crystal & space group & system & theory & result \\
\hline
trigonal In$_{2}$CdSe$_{4}$ & P$\bar{3}$m1 & - & Boltzmann equation in r²SCAN+rVV10 & mean width of the phonons, as a share of their frequency, in r2SCAN with dispersion forces at 300 K 9.9 % \\
hexagonal HgP$_{2}$ & P6$_{3}$/mmc & - & Boltzmann equation in r²SCAN+rVV10 & mean width of the phonons, as a share of their frequency, in r2SCAN with dispersion forces at 300 K 19.5 % \\
trigonal Ge$_{3}$TeSe$_{2}$ & P$\bar{3}$m1 & temperature: 300 & Boltzmann equation in r²SCAN+rVV10 & mean width of the phonons, as a share of their frequency, in r2SCAN with dispersion forces at 300 K 1.8 %; share of the lattice thermal conductivity that is tunnelling between modes at 300 K by the Boltzmann equation in r2SCAN 2.97 % \\
Ca2GdO3 & P-3m1 & - & Boltzmann equation in r²SCAN+rVV10 & mean width of the phonons, as a share of their frequency, in r2SCAN with dispersion forces at 300 K 1.1 % \\